Calculated properties

HSE06 gives oxygen interstitial embedded in the layer of an unsupported 2H-MoTe2 monolayer (remark: not checked against measurements) a neutral-state formation energy with gaseous O2 as the reference phase of -0.17 eV.
HSE06 predicts that a vacancy on the Sn site of free-standing puckered single-layer SnS (remark: not checked against measurements) has a neutral-defect formation energy with μ_Sn from α-Sn of 1.38 eV, a defect formation energy in the neutral charge state, Sn-rich limit of 1.38 eV and a defect formation energy in the neutral charge state, S-rich limit of 0.57 eV.